Computed values

DFT (PBEsol) gives monoclinic C2Hf3N3SiZr3 (space group Cm) (under biaxial strain of +1.6% in the (001) plane, other dimensions fixed) an avg. NN distance rNN of 2.261 Å, a min. C–1NN distance of 2.310 Å and a maximum first-shell C–neighbour separation r_max of 2.404 Å.

DFT (PBE) gives tetragonal Ag4HfS4 (space group I-42m) (at the lattice parameters of Au4HfS4) an avg. NN distance rNN of 2.496 Å and a mean first-shell distance at the Ag site of 2.642 Å.

DFT (PBEsol) gives an isolated sheet of Sb2Te3 (+1.5% equibiaxial in-plane strain) an avg. NN distance rNN of 3.027 Å, a height difference Δz between the highest and lowest atoms of 7.234 Å, a min. Sb–1NN distance of 2.996 Å and a maximum first-shell Sb–neighbour separation r_max of 3.150 Å.

DFT (PBEsol) predicts that orthorhombic BaCaCu2Si2 (space group Pmm2) (at the lattice parameters of BaCaAu2Si2) has an avg. NN distance rNN of 2.699 Å and a mean Cu-site bond distance (CN = 3) of 2.474 Å.

DFT (PBEsol) predicts that hexagonal N6Ta5 (space group P63/mcm) (under biaxial strain of +2% in the (0001) plane, other dimensions fixed) has an avg. NN distance rNN of 2.162 Å, a min. N–1NN distance of 2.148 Å and a maximum first-shell N–neighbour separation r_max of 2.205 Å.

DFT (PBEsol) predicts that tetragonal HfN3NbTi (space group I4mm) (under biaxial strain of +3% in the (110) plane, other dimensions fixed) has an avg. NN distance rNN of 2.160 Å, a min. Ti–1NN distance of 2.148 Å and a maximum first-shell Ti–neighbour separation r_max of 2.395 Å.

DFT (PBEsol) predicts that tetragonal rutile O2V (at the lattice parameters of TiO2) has an avg. NN distance rNN of 1.947 Å and a mean V-site bond distance (CN = 6) of 1.953 Å.

DFT (PBEsol) predicts that tetragonal Cl12Cs4LiNaSb2 (space group I4/mmm) (uniaxial strain ∥ [001]: -3%, transverse dimensions constant) has an avg. NN distance rNN of 2.787 Å, a min. Cs–1NN distance of 3.694 Å and a maximum first-shell Cs–neighbour separation r_max of 3.763 Å.

DFT (PBEsol) predicts that Ti4C3 (space group R3m) (+2% uniaxial strain along [0001], other dimensions held) has an avg. NN distance rNN of 2.087 Å, a min. C–1NN distance of 2.049 Å and a maximum first-shell C–neighbour separation r_max of 2.229 Å.

DFT (PBEsol) predicts that a sheet of CdSn3O4 (+2% uniaxial strain in its plane, at right angles to a shortest lattice vector) has an avg. NN distance rNN of 2.213 Å, a height difference Δz between the highest and lowest atoms of 2.228 Å, a min. Cd–1NN distance of 2.193 Å, a maximum first-shell Cd–neighbour separation r_max of 2.193 Å and an in-plane transverse strain of 0.008 %.

DFT (r2SCAN) gives TiMoN2 (space group P-6m2) (on the lattice of ZrMoN2) an avg. NN distance rNN of 2.211 Å and a mean Ti-site bond distance (CN = 6) of 2.279 Å.

DFT (PBE) predicts that La4PO4Cl (space group C2/m) (on the lattice of Y4PO4Cl) has an avg. NN distance rNN of 2.400 Å and a mean La-site bond distance (CN = 4) of 2.321 Å.

DFT (r2SCAN) gives NaAuC2N2 (space group R-3) (+1% biaxial strain in the (0001) plane, other dimensions held) an avg. NN distance rNN of 1.527 Å, a min. C–1NN distance of 1.169 Å and a maximum first-shell C–neighbour separation r_max of 1.169 Å.

DFT (PBE) gives TlAlO2 (space group Fd-3m) (on the lattice of KAlO2) an avg. NN distance rNN of 2.148 Å and a mean Tl-site bond distance (CN = 20) of 3.407 Å.

DFT (PBEsol) gives Sc4AlGaN6 (space group P4/nmm) (+1.5% biaxial strain in the (100) plane, other dimensions held) an avg. NN distance rNN of 2.151 Å, a min. Sc–1NN distance of 2.130 Å and a maximum first-shell Sc–neighbour separation r_max of 2.353 Å.

DFT-LDA gives tetragonal AsCuN2 (space group I-42d) (at the lattice parameters of CuPN2) an avg. NN distance rNN of 1.786 Å and a mean As-site bond distance (CN = 4) of 1.745 Å.

PBE+D3(BJ) predicts that trigonal Pt2S4Se2Ta (space group P-3m1) (at the lattice parameters of TaSn2S4Se2) has an avg. NN distance rNN of 2.471 Å and a mean Pt-site bond distance (CN = 6) of 2.456 Å.

DFT (PBE) gives MnGa4 (space group Im-3m) (-3% uniaxial strain along [110], other dimensions held) an avg. NN distance rNN of 2.403 Å, a min. Ga–1NN distance of 2.383 Å and a maximum first-shell Ga–neighbour separation r_max of 2.432 Å.

DFT (PBE) gives monoclinic Pb3S4SeZn2 (space group Cm) (at the lattice parameters of Pb3Sn2S4Se) an avg. NN distance rNN of 2.564 Å and a mean Zn-site bond distance (CN = 6) of 2.961 Å.

PBE+D3(BJ) predicts that monoclinic ordered W0.5Mo0.5S2 (space group Pm) (under biaxial strain of +2.4% in the (001) plane, other dimensions fixed) has an avg. NN distance rNN of 2.419 Å, a min. W–1NN distance of 2.393 Å and a maximum first-shell W–neighbour separation r_max of 2.822 Å.

DFT (PBEsol) predicts that rhombohedral CdGeO6SnZn (space group R3) (+1.8% shear deformation between [0001] and [1-100]) has an avg. NN distance rNN of 1.974 Å, a min. O–1NN distance of 1.914 Å and a maximum first-shell O–neighbour separation r_max of 2.324 Å.

DFT (PBE) predicts that NaCl-type HLi (uniaxial strain ∥ [111]: +2%, transverse dimensions constant) has an avg. NN distance rNN of 2.014 Å, a min. H–1NN distance of 2.014 Å and a maximum first-shell H–neighbour separation r_max of 2.014 Å.

DFT (PBE) predicts that orthorhombic Ni3Ru3TiW (space group Pmm2) (under biaxial strain of +4.5% in the (100) plane, other dimensions fixed) has an avg. NN distance rNN of 2.667 Å, a min. Ti–1NN distance of 2.696 Å and a maximum first-shell Ti–neighbour separation r_max of 2.841 Å.

PBE+D3(BJ) predicts that trigonal SeTe (space group P3221) (under biaxial strain of +1.6% in the (0001) plane, other dimensions fixed) has an avg. NN distance rNN of 2.672 Å, a min. Te–1NN distance of 2.672 Å and a maximum first-shell Te–neighbour separation r_max of 2.672 Å.